DFT results

When Au-site Pd (Pd_Au) (6-fold site) in Ni2AuIn2 (P3m1) (substitution level 1/6) is calculated with DFT (r2SCAN), the density of states N(E) averaged over approximately EF ± 0.4 eV is 0.559 states/eV per atom.
We ran DFT (PBEsol) on Sb substituting for Mn in MnCo2Al (Fm-3m) (1 in 8) and found that its density of states N(E) averaged over approximately EF ± 0.4 eV is 0.581 states/eV per atom, its DOS spin polarization near EF is 69.31 %, its cell spin magnetic moment is 30.03 Bohr magnetons and its largest single-site spin moment (m_max) is 2.723 Bohr magnetons.
When Zr4P3S (R-3m) is calculated with optB88-vdW, the density of states N(E) averaged over approximately EF ± 0.4 eV is 0.468 states/eV per atom.
When Ti5Ta3C4 (R3m) is calculated with r²SCAN+SOC (remark: doubtful: the average over energy may be far from the value at the Fermi level itself, and can even change the other way), the density of states N(E) averaged over approximately EF ± 0.4 eV is 0.607 states/eV per atom.
When ScZrRuIr (Imm2) is calculated with DFT (LDA), the density of states N(E) averaged over approximately EF ± 0.4 eV is 0.384 states/eV per atom.
We ran WC on Hf4TiCN4 (I4/m) and found that its density of states N(E) averaged over approximately EF ± 0.4 eV is 0.312 states/eV per atom.
When neutral Pd on the Cu site (Pd_Cu) (site 1 of 4) in Sc3PdCu8 (P3m1) (36-atom simulation cell) is calculated with DFT (r2SCAN), the density of states N(E) averaged over approximately EF ± 0.4 eV is 0.571 states/eV per atom.
When Mg2PtPd3 (Cmmm) is calculated with SOGGA, the density of states N(E) averaged over approximately EF ± 0.4 eV is 0.536 states/eV per atom.
When Fe-site Au (Au_Fe) in B2 CoFe (Pm-3m) (substitution level 1/16) is calculated with DFT (r2SCAN), the density of states N(E) averaged over approximately EF ± 0.4 eV is 0.343 states/eV per atom, the DOS spin polarization near EF is -18.85 %, the cell spin magnetic moment is 72.45 Bohr magnetons and the largest single-site spin moment (m_max) is 3.083 Bohr magnetons.
When Cu-site Au (Au_Cu) in Sc5Fe2Cu (Fmmm) (substitution level 1/4) is calculated with TM, the density of states N(E) averaged over approximately EF ± 0.4 eV is 1.140 states/eV per atom.
We ran DFT (r2SCAN) on O-site Cl (Cl_O) (next to 4 Ca) in Ca2Ru2O7 (I41/amd) (substitution level 1/28) and found that its density of states N(E) averaged over approximately EF ± 0.4 eV is 0.531 states/eV per atom.
When the neutral Pt self-interstitial (Pt_i) in Sr2RhPt3Si4 (P-4m2) (30-atom simulation cell) is calculated with AM05, the density of states N(E) averaged over approximately EF ± 0.4 eV is 0.457 states/eV per atom.
We ran mBEEF on neutral H at an interstitial site (H_i) in K2NbRuO6 (Fm-3m) (40-atom simulation cell) and found that its density of states N(E) averaged over approximately EF ± 0.4 eV is 0.479 states/eV per atom.
We ran r²SCAN+rVV10 on a neutral vacant Sc site (Va_Sc) in Sc2ZrCoCu2Al3 (Amm2) (36-atom simulation cell) and found that its density of states N(E) averaged over approximately EF ± 0.4 eV is 0.779 states/eV per atom.
We ran hybrid DFT (HSE06) on Zr-site Ti (Ti_Zr) (site 2 of 3) in Zr2S3 (P-31c) (substitution level 1/16) and found that its density of states N(E) averaged over approximately EF ± 0.4 eV is 0.328 states/eV per atom.
We ran r²SCAN+SOC on La2Ir2Cu (C2/m) and found that its density of states N(E) averaged over approximately EF ± 0.4 eV is 0.592 states/eV per atom.
When a neutral vacant Pt site (Va_Pt) (site 2 of 3) in Pt5PdGe2Si (Cm) (27-atom simulation cell) is calculated with DFT (r2SCAN), the density of states N(E) averaged over approximately EF ± 0.4 eV is 0.231 states/eV per atom.
We ran r²SCAN+rVV10 on Fe substituting for Ir (site 2 of 3) in MoIr2Co (Amm2) (1 in 16) and found that its density of states N(E) averaged over approximately EF ± 0.4 eV is 0.620 states/eV per atom, its DOS spin polarization near EF is 3.11 %, its cell spin magnetic moment is 11.1 Bohr magnetons and its largest single-site spin moment (m_max) is 2.309 Bohr magnetons.
We ran DFT (r2SCAN) on Fe3Pt2Ni7 (P-4m2) and found that its density of states N(E) averaged over approximately EF ± 0.4 eV is 0.642 states/eV per atom, its DOS spin polarization near EF is -54.46 % and its largest single-site spin moment (m_max) is 3.350 Bohr magnetons.
When Y3Pt2AuZn3 (P31m) is calculated with r²SCAN+rVV10, the density of states N(E) averaged over approximately EF ± 0.4 eV is 0.615 states/eV per atom.
We ran DFT (r2SCAN) on Mg2ScCu (P4mm) and found that its density of states N(E) averaged over approximately EF ± 0.4 eV is 0.542 states/eV per atom.
We ran hybrid DFT (HSE06) on Ti2S3 (P-31c) and found that its density of states N(E) averaged over approximately EF ± 0.4 eV is 0.362 states/eV per atom.
When O-site F (F_O) (site 2 of 3) in Ru2O5 (C2/c) (substitution level 1/20) is calculated with DFT (PBEsol), the density of states N(E) averaged over approximately EF ± 0.4 eV is 0.633 states/eV per atom.
We ran DFT (r2SCAN) on N-site P (P_N) in V4In2CN (P-3m1) (substitution level 1/4) and found that its density of states N(E) averaged over approximately EF ± 0.4 eV is 0.735 states/eV per atom.